Formula, Case, Theory, Remark, Result
"W(110), with half a layer of O in threefold hollows (2×1)", "reaction HfCp(NMe2)3 → Hf(C5H5)(NMe2)2* + NMe2* (HfCp(NMe2)3 = (cyclopentadienyl)tris(dimethylamido)hafnium), 1.13 nm² cell, gas at 10 Pa", transition-state theory on optB88-vdW//r2SCAN+rVV10, "r2SCAN+rVV10 missed its lab check on sticking probabilities; crowded by its periodic images; no saddle was found; the product can fall back, so it assumes a further step that takes 1 s", "log10 of the net rate per site in s⁻¹ at 150 °C, for this reaction in the absence of competing ones 3.6; log10 of the net rate per site in s⁻¹ at 250 °C, for this reaction in the absence of competing ones -0.9; log10 of the net rate per site in s⁻¹ at 350 °C, for this reaction in the absence of competing ones -4.0; log10 of the net rate per site in s⁻¹ at 450 °C, for this reaction in the absence of competing ones -6.2"
amorphous HfO2 with 6.7 OH per nm², "reaction [C6H6N]* + MoO2Cl2 → Cl* + [C6H6N]MoO2Cl at a full inhibitor layer of aniline (bound by aniline + OH* → C6H6N* + H2O; 4.2 per nm²), less one molecule per cell,, 1.19 nm² cell, gas at 10 Pa", transition-state theory on r2SCAN+rVV10, "not checked against measurements; from a constrained structure, not a true saddle; in the adsorbed product the ligand only bridges to the surface; one patch of a glass that a learned potential made; the constraint may raise the top; with estimated vibrations", "log10 of the net rate per site in s⁻¹ at 250 °C, for this reaction in the absence of competing ones -1.0; log10 of the net rate per site in s⁻¹ at 400 °C, for this reaction in the absence of competing ones -1.1; log10 of the net rate per site in s⁻¹ at 550 °C, for this reaction in the absence of competing ones -1.1"
Cu(111) (clean surface), "reaction SiH(NMe2)3 → Si(NMe2)3* + H* (SiH(NMe2)3 = tris(dimethylamino)silane), 0.88 nm² cell, gas at 10 Pa", transition-state theory on rev-vdW-DF2//r2SCAN+rVV10, this method missed its lab check on sticking probabilities; assumes that the H is carried off, "log10 of the net rate per site in s⁻¹ at 150 °C, for this reaction in the absence of competing ones 4.0; log10 of the net rate per site in s⁻¹ at 250 °C, for this reaction in the absence of competing ones 3.0; log10 of the net rate per site in s⁻¹ at 350 °C, for this reaction in the absence of competing ones 2.2; log10 of the net rate per site in s⁻¹ at 450 °C, for this reaction in the absence of competing ones 1.7"
amorphous SiO2 surface with an OH density of 4.1 nm⁻², "reaction O-[C6H15Si]* + HfCp(NMe2)3 → O-Hf(C5H5)(NMe2)2* + [C6H15Si]NMe2 (HfCp(NMe2)3 = (cyclopentadienyl)tris(dimethylamido)hafnium) at a full inhibitor layer of butyl(dimethylamino)dimethylsilane (bound by SiMe2(nBu)(NMe2) + H* → SiC6H15* + C2H7N; 2.1 per nm²), less one molecule per cell,, 1.45 nm² cell, gas at 10 Pa", transition-state theory on rev-vdW-DF2//r2SCAN+rVV10, "not checked against measurements; from a constrained structure, not a true saddle; one patch of a glass that a learned potential made; the separated products may be too high; the slab has a lower form; with estimated vibrations", "log10 of the net rate per site in s⁻¹ at 150 °C, for this reaction in the absence of competing ones -16.2; log10 of the net rate per site in s⁻¹ at 250 °C, for this reaction in the absence of competing ones -13.8; log10 of the net rate per site in s⁻¹ at 350 °C, for this reaction in the absence of competing ones -12.1"
amorphous Al2O3 surface with an OH density of 7.2 nm⁻², "reaction [C6H6N]* + Ru(tmm)(CO)3 → [C6H6N]Ru(tmm)(CO)2* + CO (Ru(tmm)(CO)3 = tricarbonyl(trimethylenemethane)ruthenium) at a full inhibitor layer of aniline (bound by aniline + OH* → C6H6N* + H2O; 4.5 per nm²), less one molecule per cell,, 1.11 nm² cell, gas at 10 Pa", transition-state theory on r2SCAN+rVV10, not checked against measurements; an unconfirmed saddle; one patch of a glass that a learned potential made; the slab has a lower form; with estimated vibrations, "log10 of the net rate per site in s⁻¹ at 150 °C, for this reaction in the absence of competing ones -16.8; log10 of the net rate per site in s⁻¹ at 250 °C, for this reaction in the absence of competing ones -13.9; log10 of the net rate per site in s⁻¹ at 350 °C, for this reaction in the absence of competing ones -12.0"
hydroxylated m-ZrO2(-111) with 4.5 bridging OH/nm², "reaction Ru(tmm)(CO)3 → Ru(tmm)(CO)2* + CO (Ru(tmm)(CO)3 = tricarbonyl(trimethylenemethane)ruthenium) at a full inhibitor layer of 3-hexyne (bound by hexyne + H* → C6H11*; 3.0 per nm²), 1.33 nm² cell, gas at 10 Pa", transition-state theory on HSE06-D3(BJ)//r2SCAN+rVV10, "not checked against measurements; from a constrained structure, not a true saddle; the final products' energy is unknown; with estimated vibrations", "log10 of the net rate per site in s⁻¹ at 150 °C, for this reaction in the absence of competing ones -48.5; log10 of the net rate per site in s⁻¹ at 250 °C, for this reaction in the absence of competing ones -39.4; log10 of the net rate per site in s⁻¹ at 350 °C, for this reaction in the absence of competing ones -33.2"
Ru(0001) (clean surface), "reaction HfI4 → HfI4* (between the inhibitors) at a full inhibitor layer of 3-hexyne (bound by hexyne → C6H9* + ½ H2; 3.2 per nm²), less one molecule per cell,, 1.57 nm² cell, gas at 10 Pa", transition-state theory on optB88-vdW//r2SCAN+rVV10, "not checked against measurements; from a constrained structure, not a true saddle; the inhibitors move aside, over an unknown barrier; the top may be a constrained point on the way into the layer; with estimated vibrations", "log10 of the net rate per site in s⁻¹ at 150 °C, for this reaction in the absence of competing ones 0.1; log10 of the net rate per site in s⁻¹ at 250 °C, for this reaction in the absence of competing ones -0.1; log10 of the net rate per site in s⁻¹ at 350 °C, for this reaction in the absence of competing ones -0.2"
clean TiN(100), "reaction PhSH → SH* + C6H5* (PhSH = benzenethiol), 1.16 nm² cell, gas at 10 Pa", transition-state theory on optB88-vdW//r2SCAN+rVV10, "r2SCAN+rVV10 missed its lab check on sticking probabilities; the product can fall back, so it assumes a further step that takes 1 s; with estimated vibrations", "log10 of the net rate per site in s⁻¹ at 150 °C, for this reaction in the absence of competing ones 2.0; log10 of the net rate per site in s⁻¹ at 250 °C, for this reaction in the absence of competing ones -0.9; log10 of the net rate per site in s⁻¹ at 350 °C, for this reaction in the absence of competing ones -2.9; log10 of the net rate per site in s⁻¹ at 450 °C, for this reaction in the absence of competing ones -4.4"
β-Si3N4(0001) with 6.0 OH and 6.0 NH per nm², "reaction O-H* + RuCp2 → O-Ru(C5H5)* + CpH (RuCp2 = bis(cyclopentadienyl)ruthenium), 1.50 nm² cell, gas at 10 Pa", transition-state theory on ωB97M-V//r2SCAN+rVV10, r2SCAN+rVV10 missed its lab check on sticking probabilities; the slab has a lower form, "log10 of the net rate per site in s⁻¹ at 150 °C, for this reaction in the absence of competing ones -20.1; log10 of the net rate per site in s⁻¹ at 250 °C, for this reaction in the absence of competing ones -15.3; log10 of the net rate per site in s⁻¹ at 350 °C, for this reaction in the absence of competing ones -12.3; log10 of the net rate per site in s⁻¹ at 450 °C, for this reaction in the absence of competing ones -10.4"
bare Co(0001), "reaction Ru(EtCp)2 → Ru(EtCp)* + EtCp* (Ru(EtCp)2 = bis(ethylcyclopentadienyl)ruthenium) at a full inhibitor layer of aniline (bound by aniline → C6H6N* + ½ H2; 2.0 per nm²), less one molecule per cell,, 1.47 nm² cell, gas at 10 Pa", transition-state theory on r2SCAN+rVV10, "not checked against measurements; from a constrained structure, not a true saddle; the product can fall back, so it assumes a further step that takes 1 s; the top may be a constrained point on the way into the layer; with estimated vibrations", "log10 of the net rate per site in s⁻¹ at 150 °C, for this reaction in the absence of competing ones 4.0; log10 of the net rate per site in s⁻¹ at 250 °C, for this reaction in the absence of competing ones 2.8; log10 of the net rate per site in s⁻¹ at 350 °C, for this reaction in the absence of competing ones 0.4"
amorphous TiO2 with 4.1 OH per nm², "reaction [C4H10O3P]H* + HfCl4 → [C4H10O3P]HfCl3* + HCl at a full inhibitor layer of butylphosphonic acid (bound by BuPO3H2 + OH* → PC4H10O3* + H2O; 3.4 per nm²), less one molecule per cell,, 1.46 nm² cell, gas at 10 Pa", transition-state theory on rev-vdW-DF2//r2SCAN+rVV10, not checked against measurements; an unconfirmed saddle; one patch of a glass that a learned potential made; the reference layer relaxed to a lower form; the separated products may be too high; with estimated vibrations, "log10 of the net rate per site in s⁻¹ at 150 °C, for this reaction in the absence of competing ones 4.1; log10 of the net rate per site in s⁻¹ at 250 °C, for this reaction in the absence of competing ones 4.1; log10 of the net rate per site in s⁻¹ at 350 °C, for this reaction in the absence of competing ones 3.8"
Mo(110) (clean surface), "reaction TaCl5 → TaCl4* + Cl* at a full inhibitor layer of aniline (bound by aniline → C6H6N* + ½ H2; 2.6 per nm²), 1.54 nm² cell, gas at 10 Pa", transition-state theory on optB88-vdW//r2SCAN+rVV10, "not checked against measurements; an unconfirmed saddle; the inhibitors move aside, over an unknown barrier; the product can fall back, so it assumes a further step that takes 1 s; with estimated vibrations", "log10 of the net rate per site in s⁻¹ at 250 °C, for this reaction in the absence of competing ones -10.1; log10 of the net rate per site in s⁻¹ at 400 °C, for this reaction in the absence of competing ones -10.9; log10 of the net rate per site in s⁻¹ at 550 °C, for this reaction in the absence of competing ones -11.4"
bare Pt(111), "reaction [C6H15O3Si]* + Ru(tmm)(CO)3 → [C6H15O3Si]Ru(tmm)(CO)2* + CO (Ru(tmm)(CO)3 = tricarbonyl(trimethylenemethane)ruthenium) at a full inhibitor layer of trimethoxy(propyl)silane (bound by Si(nPr)(OMe)3 → SiC6H15O3* + ½ H2; 1.8 per nm²), 1.67 nm² cell, gas at 10 Pa", transition-state theory on optB88-vdW//r2SCAN+rVV10, not checked against measurements; an unconfirmed saddle; with estimated vibrations, "log10 of the net rate per site in s⁻¹ at 150 °C, for this reaction in the absence of competing ones -14.8; log10 of the net rate per site in s⁻¹ at 250 °C, for this reaction in the absence of competing ones -12.3; log10 of the net rate per site in s⁻¹ at 350 °C, for this reaction in the absence of competing ones -10.6"
amorphous MoO3 with 4.1 OH per nm² (a model of molybdenum's native oxide), "reaction O-H* + HfCl4 → O-HfCl3* + HCl, 1.46 nm² cell, gas at 10 Pa", transition-state theory on r2SCAN+rVV10, this method missed its lab check on sticking probabilities; one patch of a glass that a learned potential made, "log10 of the net rate per site in s⁻¹ at 150 °C, for this reaction in the absence of competing ones 4.1; log10 of the net rate per site in s⁻¹ at 250 °C, for this reaction in the absence of competing ones 4.0; log10 of the net rate per site in s⁻¹ at 350 °C, for this reaction in the absence of competing ones 3.9; log10 of the net rate per site in s⁻¹ at 450 °C, for this reaction in the absence of competing ones 3.7"
"Cl-terminated Si(100)-(2×1), one Cl per surface dimer atom", "reaction Cl* + SiH3Cl → H* + SiH2Cl2, 1.18 nm² cell, gas at 10 Pa", transition-state theory on HSE06-D3(BJ)//r2SCAN+rVV10, r2SCAN+rVV10 missed its lab check on sticking probabilities, "log10 of the net rate per site in s⁻¹ at 150 °C, for this reaction in the absence of competing ones -14.4; log10 of the net rate per site in s⁻¹ at 250 °C, for this reaction in the absence of competing ones -11.5; log10 of the net rate per site in s⁻¹ at 350 °C, for this reaction in the absence of competing ones -9.6; log10 of the net rate per site in s⁻¹ at 450 °C, for this reaction in the absence of competing ones -8.1"
amorphous WO3 with 4.1 OH per nm² (a model of tungsten's native oxide), "reaction O-H* + Mo(NtBu)2(NMe2)2 → O-Mo(NtBu)2(NMe2)* + HNMe2 (Mo(NtBu)2(NMe2)2 = bis(tert-butylimido)bis(dimethylamido)molybdenum), 1.46 nm² cell, gas at 10 Pa", transition-state theory on r2SCAN+rVV10, this method missed its lab check on sticking probabilities; a structure isn't fully relaxed; an upper limit; no saddle was found; one patch of a glass that a learned potential made; other bonds change too; the product isn't quite the equation's, "log10 of the net rate per site in s⁻¹ at 150 °C, for this reaction in the absence of competing ones 4.2; log10 of the net rate per site in s⁻¹ at 250 °C, for this reaction in the absence of competing ones 4.1; log10 of the net rate per site in s⁻¹ at 350 °C, for this reaction in the absence of competing ones 4.1; log10 of the net rate per site in s⁻¹ at 450 °C, for this reaction in the absence of competing ones 4.0"